HSE run on an adatom of Au on free-standing monolayer 2H-WS2 (remark: a charge is only barely stable) finished: most stable charge with Fermi level in mid gap = 0.00 e, highest stable charge = 1 e, lowest stable charge = -1 e
dielectric-dependent range-separated hybrid r2SCAN run on substitutional defect Zr_Mo in an unsupported 2H-MoS2 sheet one monolayer thick finished: most stable charge with Fermi level in mid gap = -1 e, highest stable charge = 1 e, lowest stable charge = -2 e